Simulation summary

ZrSnS₂Se₂ (Pm, monoclinic), sheet, layer number N = 1 | PBE+D3(BJ) | ⟨dNN⟩: 2.593 angstrom | thickness between the outermost atoms: 3.232 angstrom | length of lattice vector a: 3.690 angstrom | unit cell dimension b: 6.531 angstrom
BiGaTa₂Se₈ (P2, monoclinic), sheet, 2-layer-thick film | PBE+D3(BJ) | ⟨dNN⟩: 2.498 angstrom | thickness between the outermost atoms: 9.261 angstrom | mean spacing of neighbouring layers: 5.950 angstrom